First-principles data

Task: estimate the PBEsol (partly with r2SCAN force constants) + T-matrix and Boltzmann transport result for a Fe substitutional on C (FeC) in 3C-silicon carbide (F$\bar{4}$3m) (charge +1, 1 unpaired electron, Fe relaxed off the site, like an interstitial beside a vacancy, no free-carrier scattering, 1e20 defects/cm³, 300 K, relaxation-time approximation) (remark: the same calculation in r2SCAN missed its lab check on dopants that give free carriers; the defect's scattering is probably a little low; leaves out scattering by the defect's spin or reorientation; may not be converged in the phonon mesh; from a small supercell, whose images affect the defect strongly; rough, as it relaxed to another structure than r2SCAN's; that move may be an artifact of one k-point; sensitive to a small gap between the defect's levels).
Answer: phonon frequency at 50% cumulative lattice thermal conductivity 1.8 THz and phonon mean-free-path threshold below which 50% of heat conduction occurs 2900 nm